First-principles data

With rev-vdW-DF2, we obtain for the dissociation of Ti(CH3CH(CH3)O)(NH3)* into Ti(NH3)* and CH3CH(CH3)O* on N/Ti-terminated TiN(100) a Ti-O distance in the transition state (breaking bond) of 2.68 Å, a magnitude of the transition state's imaginary frequency (rigid slab) of 68 cm-1, a net Bader charge on the adsorbate in the transition state of 0.36 e and a zero-point correction to the forward barrier of 0.00 eV.